Computed values

formula & space group & case & method & average distance from each atom to its closest neighbor [Å] & z$_{max}$ − z$_{min}$ of the slab's atomic positions [Å] & separation of the closest pair of atoms [Å] \\
\hline
monoclinic Ba$_{3}$In$_{2}$Ge$_{4}$(0 0 1) surface & C2/m, monoclinic & thickness t = 17.4 Å & r2SCAN meta-GGA & 2.891 & 15.65 & 2.621 \\